Simulation summary

| Compound | Symmetry | Theory | Result |
|---|---|---|---|
| tetragonal Ag<sub>2</sub>MgO<sub>4</sub> | I4<sub>1</sub>/amd | DFT-r2SCAN | bulk modulus 76 GPa |
| Nd2MgGeO6 | P21/c | DFT-HSE06 | formation energy -2.91 eV per atom |